Simulation summary

At the rev-vdW-DF2 level, the (110) surface of CoSi (space group P213) (outer planes as cut: Co/CoSi/Si/Si at depths of 0.0/0.7/1.2/1.6 Å) (remark: not checked against measurements) shows an electron work function of 4.8 eV. In experiments on CoSi (P213), the work function is 4.87 eV (polycrystal).
According to ωB97M-V/SMD//B3LYP-D4 with no outer waters, the aqueous conversion of [Hg(C5H7O2)(H2O)]⁺ (linear, singlet, ligand bound by 1 C) to [Hg(C5H7O2)(H2O)2]⁺ (T-shaped, singlet, ligand bound by 1 C) (balanced by liquid water; ligand, in any protonation state: acetylacetonate) (remark: not checked against measurements) has a ΔG⦵ at 25 °C of 5.6 kJ/mol.
At the r2SCAN level, the hop of a host Si atom into an adjacent Si vacancy in hafnium disilicide (space group Cmcm) (jump distance 3.4 Å, (Δx, Δy, Δz) = (0, -0.2, -0.5) fractional, start: Si on 4c, d_NN(Si-Si) = 2.58 Å, end: Si on 4c, d_NN(Si-Si) = 2.39 Å) (remark: not checked against measurements) shows a saddle-point energy relative to the initial state of 1.86 eV and a reverse migration barrier of 1.17 eV.
At the PBE0-D3(BJ) level, the gas-phase reaction Ga(Me-amd)3 + H2O → Ga(OH)(Me-amd)2 + HMe-amd (Me-amd: N,N'-dimethylacetamidinato) (remark: not checked against measurements; the saddle lies below the separated products; the reactants first form a complex; the barrier from the reactants' complex may be much higher) shows an enthalpy of activation, ΔH‡, at T = 298 K for a single step, with separated reactants as the zero of enthalpy of -57.6 kJ/mol and an activation entropy ΔS‡ at 298 K and 1 bar, elementary step, referenced to the isolated reactants of -210 J/(mol K).
At the r2SCAN ΔSCF on r2SCAN+rVV10 geometries level, an O atom (in C4H11O3Si; bonded to C and Si) of the adsorbed product of the step O-Si(OEt)3* + H2O → O-Si(OH)(OEt)2* + EtOH (earlier: Si(OEt)4 binds at O-H and loses OEt as EtOH) on amorphous SiO2 with 4.1 OH per nm² (coverage 0.69 per nm²) (remark: not checked against measurements; one small patch, and a learned potential made the glass; the surface is metastable, as it has a lower form; the product may have lower forms) shows an O 1s binding energy shift vs. O bound to C and Si in gaseous Si(OEt)4 of 0.24 eV, an initial-state part of the O 1s shift (relative to O bonded to C and Si in gaseous Si(OEt)4) of 0.65 eV and a final-state (screening) part of the O 1s shift (relative to O bonded to C and Si in gaseous Si(OEt)4) of -0.41 eV.
According to scalar-relativistic CCSD(T), an isolated Be⁰–Ca⁰ atom pair (lowest state found, referenced to the free atoms) (remark: not checked against measurements) has a two-body interaction energy at 0.3 Å separation of 855.9 eV, a two-body interaction energy at 0.35 Å separation of 595.9 eV, a two-body interaction energy at 0.4 Å separation of 428.8 eV, a two-body interaction energy at 0.45 Å separation of 318.9 eV, a two-body interaction energy at 0.5 Å separation of 245.0 eV and a two-body interaction energy at 0.6 Å separation of 155.4 eV.
According to PBE0-D3(BJ), the gas-phase reaction SiH3Et → SiH3 + Et has a d(Si-C) to the leaving ligand in the reactant of 1.876 angstrom, a total bond order to the leaving ligand (Wiberg-Mayer analysis) of 0.94, a relaxed force constant of the breaking bond of 280 N/m, a sum of Bader atomic charges over the leaving ligand in the reactant of -0.67 e and a vertical electronic dissociation energy (unrelaxed fragments) of 392 kJ/mol.
According to transition-state theory on RPBE with r2SCAN+rVV10's prefactor, a single Ru adatom on Sb-substituted Cu(111) (Sb in 1/4 of the top layer) (remark: not checked against measurements; the adatom is metastable, as it's lower once it enters or rearranges the surface; the added element's arrangement is assumed; the prefactor is assumed, and may be tenfold off) has a rate constant k_ex(25 °C) per path for exchange with a surface atom of 31 s⁻¹, a rate constant k_ex(100 °C) per path for exchange with a surface atom of 4800 s⁻¹, a rate constant k_ex(250 °C) per path for exchange with a surface atom of 1.5e+06 s⁻¹ and a rate constant k_ex(400 °C) per path for exchange with a surface atom of 3.6e+07 s⁻¹.